Calculated properties

| compound | space group | system | functional | remark | surface energy per unit area [J/m²] |
|---|---|---|---|---|---|
| MgAlBO4 | Pnma | (010) surface | r²SCAN+rVV10 | - | 1.71 |
| orthorhombic Ag2O4S(101) surface | - | - | r²SCAN+rVV10 | - | 0.50 |
| ZnGa5HfN7 | Cm | (010) surface | r2SCAN meta-GGA | - | 1.85 |
| CaCu5-type LaNi5 | P6/mmm | (21-31) surface | r2SCAN meta-GGA | - | 1.88 |
| BaHf6N9 | R-3 | (0001) surface | r2SCAN meta-GGA | - | 0.66 |
| CoNbSn(331) surface | F-43m, no. 216 | non-spin-polarized | r2SCAN meta-GGA | may be polar | 2.37 |
| BaCa2Sn3 | Cmcm | (010) surface | r2SCAN meta-GGA | - | 0.28 |
| AgF4Y(101) surface | Pnma, no. 62 | - | r2SCAN meta-GGA | - | 0.63 |
| HfNa6S9Sn2(30-1) surface | C2/m, no. 12 | - | r²SCAN+rVV10 | - | 0.46 |
| BiCo2S2Sb(010) surface | P2_1, no. 4 | non-spin-polarized | r²SCAN+rVV10 | - | 1.13 |
| ThCo | R-3m | (0001) surface | r²SCAN+rVV10 | - | 0.86 |
| Na2SSe2Sn(111) surface | C2/m, no. 12 | - | r2SCAN meta-GGA | - | 0.33 |